Simulation summary

* CaMg2CdO4 in Cmmm, -1.5% biaxial strain parallel to (001): r²SCAN lowest optical phonon at the zone centre (negative if imaginary) 126.8 cm⁻¹, mean electronic relative permittivity 3.687, long-wavelength refractive index (mean over directions) 1.920
* orthorhombic yttrium indium oxide, -1.6% biaxial strain parallel to (010): r²SCAN computed smallest direct gap 3.490 eV
* W (tungsten) in P6/mmm: MACE-MPA-0 (machine-learned potential) (remark: without LO-TO splitting) highest zone-center phonon frequency 141 cm-1
* Ba2InBiO6 in Fm-3m: vdW-DF2 computed band gap 0.00 eV
* ordered Ru3ZnSi1.5Ge0.5 in I4mm: vdW-DF-cx (remark: doubtful: it includes the strain energy of another functional's geometry) formation energy -0.38 eV/atom
* SbP5 in Cm: PET-MAD-S 1.6+D3(BJ) (machine-learned potential) bulk modulus 28 GPa
* Nb2FeMn in Fm-3m: MACE-MPA-0 (machine-learned potential) volume 14.5 Å³/atom
* Ti4Co7Ni in P2/m: PBEsol+SOC density of states within about 0.4 eV of the Fermi level 1.410 states/eV per atom